DFT results

When the (001) face of rock-salt PbS (11.7 Å film) is calculated with HSE06 hybrid DFT, the electron affinity χ is 2.95 eV. Experimentally, PbS (Fm-3m) has an electron affinity of 4.6 eV (300 K). When the (010) face of ordered GeS0.2Se0.2Te0.6 [Cm] (4.1 Å film) is calculated with DFT-LDA, the electron affinity χ is 4.15 eV. When a 2D form of Tl2O [R-3m] (1 layer) is calculated with DFT-LDA, the electron affinity χ is 4.29 eV. We ran r2SCAN meta-GGA on the (001) surface of MgHf2O5 [Cmcm] (5.2 Å film) and found that its electron affinity χ is 1.86 eV. We ran DFT (PBEsol) on the (100) face of Cs2Se3 [Cmc21] (16.2 Å film) and found that its electron affinity χ is 3.56 eV. When the (001) face of scheelite-type MoSrO4 (12.2 Å film) is calculated with DFT (PBEsol), the electron affinity χ is 3.55 eV. When the (11-20) face of ordered Ga0.5Al0.5N [P3m1] (9.4 Å film) is calculated with LAK, the electron affinity χ is 3.19 eV. We ran HSE06@PBE on a (11-20)-cut slab of ZnSiCS (about 8 Å thick (on the ordered crystal's own axes)) and found that its electron affinity χ is 3.74 eV. We ran PBE0@PBE on a (110) film of InSb (about 11 Å thick, with As for the outermost Sb) and found that its electron affinity χ is 3.66 eV. We ran HSE06@PBE on the (110) surface of Ga3P2As [Cmc21] (7.6 Å film) and found that its electron affinity χ is 3.46 eV. When a 2D form of Ga2AlLi3S6 [C2] (1 layer) is calculated with PBE+D3, the electron affinity χ is 4.20 eV. We ran HSE06 hybrid DFT on a 2D form of Ge4H and found that its electron affinity χ is 3.95 eV. When a (110)-cut slab of SiO2 (about 12 Å thick, with S for the outermost O) is calculated with DFT (PBEsol), the electron affinity χ is 3.78 eV. We ran DFT (PBE) on the (010) face of Sn3PbO8 [Cmmm] (6.9 Å film) and found that its electron affinity χ is 7.00 eV. We ran PBEsol+D3 on the (11-20) surface of GeSiCSn [P3m1] (7.4 Å film) and found that its electron affinity χ is 4.34 eV. When the (11-20) surface of In5P3As2 [R3m] (8.6 Å film) is calculated with PBEsol+D3(BJ), the electron affinity χ is 3.89 eV.